Simulation summary

CoCu2 (space group P-3m1) by PBEsol+DMFT => largest lasting moment of a d shell in the paramagnet 0.897 μB, largest instantaneous moment of a d shell 1.617 μB, mass enhancement of the quasiparticles 2.557
Hf3TiSe5Te3 (space group P3m1), uniaxial strain ∥ [1-100]: +0.8% by PBEsol+DMFT => largest lasting moment of a d shell in the paramagnet 0.106 μB, largest instantaneous moment of a d shell 1.495 μB, mass enhancement of the quasiparticles 1.089
Pt5NiP (space group P4/mmm) by PBEsol+DMFT => largest lasting moment of a d shell in the paramagnet 0.569 μB, largest instantaneous moment of a d shell 1.070 μB, mass enhancement of the quasiparticles 1.471
Nb4Mo2Co7 (space group R3m) by PBEsol+DMFT => largest lasting moment of a d shell in the paramagnet 0.481 μB, largest instantaneous moment of a d shell 1.796 μB, mass enhancement of the quasiparticles 1.373
Co3N (space group P6322) by PBEsol+DMFT => largest lasting moment of a d shell in the paramagnet 0.513 μB, largest instantaneous moment of a d shell 1.554 μB, mass enhancement of the quasiparticles 2.044
MnNb2O6 (space group P42/mnm), on the lattice of CuNb2O6 by PBEsol+DMFT => largest lasting moment of a d shell in the paramagnet 4.754 μB, largest instantaneous moment of a d shell 4.780 μB
Ba2PdO2F2 (space group I4/mmm) by PBEsol+DMFT => largest lasting moment of a d shell in the paramagnet 0.054 μB, largest instantaneous moment of a d shell 0.828 μB, mass enhancement of the quasiparticles 1.113
MnAu2Sn (space group Fm-3m), +1.5% uniaxial strain along [111] by PBEsol+DMFT => largest lasting moment of a d shell in the paramagnet 3.796 μB, largest instantaneous moment of a d shell 3.878 μB
Hf2TaMn3 (space group R-3m) by PBEsol+DMFT => largest lasting moment of a d shell in the paramagnet 1.011 μB, largest instantaneous moment of a d shell 2.292 μB, mass enhancement of the quasiparticles 2.095
NbPt2Al5 (space group I4/mmm) by PBEsol+DMFT => largest lasting moment of a d shell in the paramagnet 0.166 μB, largest instantaneous moment of a d shell 1.723 μB, mass enhancement of the quasiparticles 1.065
FePt4Ni4 (space group I4/mmm) by PBEsol+DMFT => largest lasting moment of a d shell in the paramagnet 2.742 μB, largest instantaneous moment of a d shell 2.926 μB
Pt5CoAl4 (space group P4/mmm) by PBEsol+DMFT => largest lasting moment of a d shell in the paramagnet 1.761 μB, largest instantaneous moment of a d shell 1.933 μB